Within r²SCAN, SnV₂Zr₂Si (P4mm) is found to have a mean Bader charge (Zr) of 1.25 e, a mean Bader charge (V) of 0.51 e, a mean Bader charge (Sn) of -1.63 e and a mean Bader charge (Si) of -1.89 e. C₁₄H₁₅NO₂S₂ (P2₁) was studied in r²SCAN+rVV10, where its mean Bader charge (C) equals -0.07 e, its mean Bader charge (H) equals 0.08 e, its mean Bader charge (O) equals -1.37 e, its mean Bader charge (N) equals -1.62 e and its mean Bader charge (S) equals 2.07 e. BiSr₄AsO (I4mm) was studied in r²SCAN+rVV10, where its mean Bader charge (Sr) equals 1.41 e, its mean Bader charge (Bi) equals -2.04 e, its mean Bader charge (As) equals -2.07 e and its mean Bader charge (O) equals -1.54 e. Within r²SCAN+rVV10, C₂H₃N₃O₄SZn (P1̄) is found to have a mean Bader charge (Zn) of 1.40 e, a mean Bader charge (C) of 1.12 e, a mean Bader charge (O) of -1.41 e, a mean Bader charge (N) of -1.01 e, a mean Bader charge (H) of 0.32 e and a mean Bader charge (S) of 4.07 e. RhCo₂Se₆ (C2/m) was studied in r²SCAN, where its mean Bader charge (Co) equals 0.52 e, its mean Bader charge (Rh) equals 0.29 e and its mean Bader charge (Se) equals -0.22 e. RhPdGaAl (P4mm) was studied in r²SCAN, where its mean Bader charge (Rh) equals -1.49 e, its mean Bader charge (Pd) equals -1.09 e, its mean Bader charge (Ga) equals 0.58 e and its mean Bader charge (Al) equals 1.99 e. Within r²SCAN, Cr₆C₃N (C2/m) is found to have a mean Bader charge (Cr) of 1.05 e, a mean Bader charge (C) of -1.55 e and a mean Bader charge (N) of -1.63 e. Within r²SCAN+U, CeH₂CP₂O₆ (C2/m) is found to have a mean Bader charge (Ce) of 2.57 e, a mean Bader charge (H) of 0.12 e, a mean Bader charge (C) of -1.39 e, a mean Bader charge (P) of 3.67 e and a mean Bader charge (O) of -1.46 e. Al₅Au₄Ca₂ (Fmmm) was studied in r²SCAN, where its mean Bader charge (Ca) equals 1.43 e, its mean Bader charge (Au) equals -2.26 e and its mean Bader charge (Al) equals 1.24 e. GaNiCoTa (F4̄3m) was studied in r²SCAN, where its mean Bader charge (Ta) equals 1.17 e, its mean Bader charge (Co) equals -0.56 e, its mean Bader charge (Ni) equals -0.65 e and its mean Bader charge (Ga) equals 0.05 e. Within r²SCAN, PdNi₃Co₂ (R3̄m) is found to have a mean Bader charge (Co) of 0.19 e, a mean Bader charge (Ni) of 0.02 e and a mean Bader charge (Pd) of -0.44 e. Within r²SCAN+U, Li₄Ni₂H₃P₄O₁₆ (P1) is found to have a mean Bader charge (Li) of 0.91 e, a mean Bader charge (Ni) of 1.52 e, a mean Bader charge (H) of 0.65 e, a mean Bader charge (P) of 3.88 e and a mean Bader charge (O) of -1.51 e. Within r²SCAN+U, Ni2InSnO6 (R3) is found to have a mean Bader charge (Ni) of 1.39 e, a mean Bader charge (In) of 1.98 e, a mean Bader charge (Sn) of 2.53 e and a mean Bader charge (O) of -1.22 e. Within r²SCAN, Ag₅Cu₂ (I4/mmm) is found to have a mean Bader charge (Cu) of 0.05 e and a mean Bader charge (Ag) of -0.02 e. Co₄CeB (P6/mmm) was studied in r²SCAN, where its mean Bader charge (Ce) equals 1.36 e, its mean Bader charge (Co) equals -0.22 e and its mean Bader charge (B) equals -0.48 e. Zn₂AgKCl₆ (C2/c) was studied in r²SCAN+rVV10, where its mean Bader charge (K) equals 0.86 e, its mean Bader charge (Ag) equals 0.63 e, its mean Bader charge (Zn) equals 1.18 e and its mean Bader charge (Cl) equals -0.64 e. Within r²SCAN, Hf5NiSn3 (P63/mcm) is found to have a mean Bader charge (Hf) of 1.21 e, a mean Bader charge (Ni) of -1.46 e and a mean Bader charge (Sn) of -1.53 e. Ga₅Co₆Ti (Cmmm) was studied in r²SCAN, where its mean Bader charge (Ti) equals 1.38 e, its mean Bader charge (Co) equals -0.43 e and its mean Bader charge (Ga) equals 0.23 e. Within r²SCAN+rVV10, RhLiCl₄ (P2/m) is found to have a mean Bader charge (Li) of 0.90 e, a mean Bader charge (Rh) of 1.01 e and a mean Bader charge (Cl) of -0.48 e. Within r²SCAN, Ga₄Zn₃CuY₂ (P4̄m2) is found to have a mean Bader charge (Y) of 1.67 e, a mean Bader charge (Cu) of -0.44 e, a mean Bader charge (Zn) of -0.40 e and a mean Bader charge (Ga) of -0.43 e. Within r²SCAN, Mg2Zn7 (R-3m) is found to have a mean Bader charge (Mg) of 1.57 e and a mean Bader charge (Zn) of -0.45 e. GaNiNb₄ (P4/mcc) was studied in r²SCAN, where its mean Bader charge (Nb) equals 0.58 e, its mean Bader charge (Ni) equals -1.28 e and its mean Bader charge (Ga) equals -1.03 e. Within r²SCAN, Au7Zn3 (C2/m) is found to have a mean Bader charge (Au) of -0.29 e and a mean Bader charge (Zn) of 0.68 e. Within r²SCAN, Ba4MnPa3O12 (Im-3m) is found to have a mean Bader charge (Ba) of 1.59 e, a mean Bader charge (Mn) of 1.53 e, a mean Bader charge (Pa) of 2.77 e and a mean Bader charge (O) of -1.35 e.